Calculations on the germanium (110) surface, fully hydrogen-terminated with one H per top Ge atom, after adsorbing 1.5 H per nm² (surface unit cell of 1.36 nm²) with HSE06//r2SCAN+rVV10 (remark: a rebuilt layer, which a real surface needn't reach; r2SCAN+rVV10 missed its lab check on level shifts) yield a shift of the vacuum level from the unmodified surface, relative to the potential deep in the slab of 0.05 eV.